First-principles data

## gas-phase reaction GeH2Cl2 → GeH2Cl + Cl
a collision-limit estimate on ωB97M-V//PBE0-D3(BJ) results
remark: not checked against measurements
log10 k∞ (s⁻¹), upper bound, 200 °C: -26.6
log10 k∞ (s⁻¹), upper bound, 300 °C: -19.0
log10 k∞ (s⁻¹), upper bound, 400 °C: -13.6